Computed values

With r²SCAN, we obtain for WTa3 (Immm) an E_f of -0.06 eV/atom.
Calculations on ZnCuPt (Imm2) with r²SCAN yield a mean Bader effective charge QB of Pt of -0.75 e, a mean Bader effective charge QB of Cu of 0.22 e and a mean Bader effective charge QB of Zn of 0.53 e.
Calculations on SbAtBr2 (C2/m) with r2SCAN shifted to the HSE06 gap + SOC yield a long-wavelength limit of the optical refractive index n∞ of 2.76, an ion-clamped dielectric constant of 7.61, a refractive index n (λ = 589 nm) of 3.59, a static electronic birefringence of 0.482, a 589 nm birefringence of 1.291 and a direct optical absorption onset E_onset at 1 μm⁻¹ of 1.87 eV.
Calculations on VNb4Ti (P-1) with r²SCAN yield a mean Bader basin volume V_Bader of Ti of 12.3 Å³, a mean Bader basin volume V_Bader of Nb of 19.2 Å³ and a mean Bader basin volume V_Bader of V of 14.5 Å³.
With r²SCAN, we obtain for MgZrPt2Zn2 (P-3m1) a magnitude of CQ(Zr) of 17.2 MHz, a highest Zr NQR frequency of 5.16 MHz, a principal EFG component Vzz at the Zn site of 8.56 ×10²¹ V/m², a ηQ(Zn) of 0.00, a magnitude of CQ(Zn) of 25.3 MHz and a highest Zn NQR frequency of 7.58 MHz.
With r2SCAN+rVV10 shifted to the HSE06 gap, we obtain for C13H17BO3 (P-1) a refractive index at 589 nm at 43° to the c axis of 1.50, an index of refraction at 589 nm along a principal axis tilted 29° from a of 1.70 and a RI at 589 nm (vibration direction 37° from b) of 1.83.
With HSE06, we obtain for C12H8N2O4Zn (Fdd2) a calculated E_gap of 4.73 eV.
With r2SCAN+rVV10, we obtain for Cu3Cs3As2 (R-3m) a NN Cu–As separation of 2.32 Å, a NN Cs–As separation of 3.63 Å and a NN Cs–Cu separation of 3.64 Å.
With r2SCAN+rVV10, we obtain for PtAgRbBr6 (P312) an E_f of -0.70 eV/atom.
With r2SCAN+rVV10, we obtain for Rb2Se (Pnma) an E_hull of 0.0 meV atom⁻¹, a cohesive energy of the solid of 2.72 eV/atom and a density of 3.67 g/cm3. Experimentally, Rb2Se (Fm-3m) has a cohesive energy of 2.78 eV per atom (heats of formation) and a density of 3.22 g/cm³.
Calculations on CdCu2GeTeSe3 (Cm) with r2SCAN+rVV10 yield an occupation n_4p per Ge atom of 2.3, an occupation n_5s per Te atom of 1.8, a barycentre of the filled part of the Te 5s band referenced to the valence band edge Ev of -11.75 eV, an occupation n_5p per Te atom of 4.6, a barycentre of the filled part of the Te 5p band referenced to the valence band edge Ev of -3.21 eV and an occupation n_4p per Se atom of 4.7.
With r²SCAN, we obtain for Sn2PdSr2 (C2/m) a DOS at the Fermi level (SOC included) of 0.48 per eV per atom.